MS2 gives Sc3Sn4Si in P-6 a theoretical energy band gap of 0.00 eV.
MS-PBEl predicts that Cu2NiMo in P4mm, tetragonal has a DOS within ~0.2 eV of E_F of 0.689 states/eV per atom and a mean Fermi velocity ⟨v_F⟩ of 3.678 10⁵ m/s.
revTPSS predicts that ZrAu2K2Te4 in C222, orthorhombic has a theoretical energy band gap of 1.12 eV.
r2SCAN+rVV10 gives KCrC4H4O10 in C2/m, monoclinic a largest atomic spin magnetic moment of 2.559 μ_B.
r2SCAN+rVV10 gives the (110) facet of CuHf3 in P4/mmm, tetragonal (8.8 Å thin film) (remark: doubtful) a DOS within ~0.2 eV of E_F of 1.128 states/eV per atom.
r2SCAN+rVV10 predicts that the (110) surface of SrNi4P2 in Cmmm (14.9 Å film) has a DOS within ~0.2 eV of E_F of 0.787 states/eV per atom.
HSE06 gives P_Ga[0] (site 4 of 6) in Ga6InP3As4 in R3m, rhombohedral (42-atom supercell, referenced to the pure elements) (remark: doubtful: it includes the strain energy of another functional's geometry) a defect formation energy of 3.11 eV.
r2SCAN gives GaSc2Y3Se6 in Cm, monoclinic an avg. distance from Sc to its 6 NNs of 2.760 Å and an avg. distance from Ga to its 6 NNs of 2.860 Å.
LDA predicts that a (010)-oriented film of Ga2Nb3Ti (film thickness ~13 Å, plane indexed on the ordered lattice, Zn replacing the outermost Ga atoms) has a DOS within ~0.2 eV of E_F of 0.809 states/eV per atom.
PBEsol predicts that MoV3 in Immm, orthorhombic has a bulk modulus B_0 of 216 GPa.
HSE06 gives the (100) facet of Al3Ga2As3Sb2 in I-4m2, tetragonal (6.2 Å thin film) a nearest-neighbor distance averaged over all atoms of 2.516 Å, an extent of the slab's atomic coordinates along the surface normal of 4.865 Å and a minimum interatomic distance of 2.450 Å.
HSE06 predicts that V_S[0] (site 2 of 2) in Pb8S4Se3Te in P-1, triclinic (32-atom supercell, referenced to the pure elements) (remark: doubtful: it includes the strain energy of another functional's geometry) has a defect formation energy of 2.23 eV.